DFT results

At the r²SCAN level, K2BiF5 [Cmcm] shows a hole self-trapping energy of 1.35 eV and a self-trapped hole level depth of 3.04 eV. According to r2SCAN+rVV10, Sr<sub>2</sub>ZnBeF<sub>8</sub> [I-4] has a hole self-trapping energy of 1.62 eV and a self-trapped hole level depth of 4.80 eV. At the r2SCAN+rVV10 level, Hf(HPO<sub>3</sub>)<sub>2</sub> [P-3m1] shows a hole self-trapping energy of 0.47 eV and a self-trapped hole level depth of 1.70 eV. At the r2SCAN+rVV10 level, cubic cesium calcium chloride shows a hole self-trapping energy of 0.97 eV and a self-trapped hole level depth of 2.83 eV. At the r²SCAN level, KNaO [Pnma] shows a hole self-trapping energy of 0.56 eV and a self-trapped hole level depth of 1.34 eV. According to r²SCAN, Cs2CdCl4 [I4/mmm] has a hole self-trapping energy of 0.87 eV, a self-trapped hole level depth of 2.63 eV and a self-trapped hole (STH) migration energy of 0.20 eV. At the r²SCAN level, Cs<sub>2</sub>BeTiO<sub>4</sub> [F-43m] shows a hole self-trapping energy of 0.31 eV and a self-trapped hole level depth of 0.84 eV. At the r²SCAN level, KBICl<sub>3</sub> [P2<sub>1</sub>] shows a hole self-trapping energy of 1.16 eV and a self-trapped hole level depth of 2.56 eV.